Within DFT-PBEsol, the (100) facet of SnPb₂Se₂Te (space group Immm, no. 71) (8.7 Å thin film) is found to have an E_surf of 0.28 J/m^2.
Within MACE-MPA-0 (machine-learned potential), C_S in Pb₂TeS (space group R3̄m, no. 166) (biaxial ε_∥ = -1.5% in (0001) ({111} in cubic indices), 1/7 substitution) is found to have a substitution energy of 5.39 eV.
Within DFT-PBEsol, a two-dimensional (2D) nanosheet of HfSn₂STe₂Se₃ (remark: doubtful) is found to have a work function φ of 5.29 eV.
The (001) surface of SrI2 (space group Pnma) (4.3 Å film) was studied in PBE0@PBE, where its EA equals 2.25 eV.